First-principles data

Crystal  Space group  Functional  Shortest Pd–Ga distance [angstrom]  Shortest Sr–Pd distance [angstrom]
Sr2Pd5Ga5  Pmmm  DFT-r2SCAN  2.56  3.02